GGA-PBEsol gives MgHgCu$_{8}$P$_{4}$ (C2/m) a density of 7.107 g/cm³, a mean distance to the nearest neighbour of 2.350 Å, a lattice constant a of 16.18 Å, a lattice constant b of 3.734 Å, a lattice constant c of 7.463 Å and a β of the conventional cell of 117.3 °.
r²SCAN gives CoNiB2 (Pmc21) a density of 7.463 g/cm³, a mean distance to the nearest neighbour of 1.939 Å, a lattice constant a of 2.967 Å, a lattice constant b of 3.877 Å, a lattice constant c of 5.387 Å and a mean distance from Co to its 7 nearest neighbours of 2.118 Å.
r²SCAN predicts that HfVO$_{4}$ (Pmc2$_{1}$) has a density of 4.554 g/cm³, a mean distance to the nearest neighbour of 1.853 Å, a lattice constant a of 3.855 Å, a lattice constant b of 9.109 Å, a lattice constant c of 6.093 Å and a mean distance from Hf to its 5 nearest neighbours of 2.003 Å.
r²SCAN gives Ag$_{6}$AsPS$_{6}$ (R3) a density of 5.239 g/cm³, a mean distance to the nearest neighbour of 2.308 Å, a lattice constant a of 10.59 Å, a lattice constant c of 9.251 Å, a mean distance from As to its 3 nearest neighbours of 2.283 Å and a mean distance from P to its 3 nearest neighbours of 2.145 Å.
r²SCAN predicts that La$_{2}$PtPdAs$_{2}$ (P$\bar{6}$m2) has a density of 8.973 g/cm³, a mean distance to the nearest neighbour of 2.769 Å and a mean distance from As to its 3 nearest neighbours of 2.533 Å.
GGA-PBEsol predicts that Na2TiF6 (P-31m) has a density of 2.959 g/cm³, a mean distance to the nearest neighbour of 1.974 Å, a lattice constant a of 5.398 Å, a lattice constant c of 4.622 Å and a mean distance from Na to its 6 nearest neighbours of 2.301 Å. As measured, Na2TiF6 (hexagonal, P-3m1) has a density of 2.78 g/cm³.
r²SCAN predicts that Sr$_{4}$Ir$_{2}$O$_{9}$ (P$\bar{3}$m1) has a density of 6.668 g/cm³, a mean distance to the nearest neighbour of 2.121 Å, a lattice constant a of 5.705 Å, a lattice constant c of 7.766 Å and a mean distance from Sr to its 6 nearest neighbours of 2.677 Å.
r²SCAN predicts that V$_{4}$Cr$_{4}$Mo (Cm) has a density of 7.455 g/cm³, a mean distance to the nearest neighbour of 2.483 Å, a lattice constant a of 8.928 Å, a lattice constant b of 4.095 Å, a lattice constant c of 7.610 Å and a β of the conventional cell of 125.6 °.
r²SCAN predicts that Mg2CdSc6In3 (C2/m) has a density of 4.807 g/cm³, a mean distance to the nearest neighbour of 3.104 Å, a lattice constant a of 10.67 Å, a lattice constant b of 6.490 Å, a lattice constant c of 7.760 Å and a β of the conventional cell of 94.53 °.
r²SCAN predicts that Nb12SeS3 (Fm-3) has a density of 8.182 g/cm³, a mean distance to the nearest neighbour of 2.609 Å, a lattice constant a of 10.15 Å, a mean distance from S to its 12 nearest neighbours of 2.833 Å and a mean distance from Se to its 12 nearest neighbours of 2.856 Å.
r²SCAN gives Ra$_{2}$BiSb$_{3}$O$_{12}$ (C2) a density of 6.665 g/cm³, a mean distance to the nearest neighbour of 2.093 Å, a lattice constant a of 13.12 Å, a lattice constant b of 9.388 Å, a lattice constant c of 5.407 Å and a β of the conventional cell of 114.3 °.
r²SCAN predicts that NiAl$_{2}$Ru$_{2}$ (P4/m) has a density of 8.185 g/cm³, a mean distance to the nearest neighbour of 2.529 Å, a lattice constant a of 6.548 Å, a lattice constant c of 2.979 Å and a mean distance from Ni to its 14 nearest neighbours of 2.716 Å.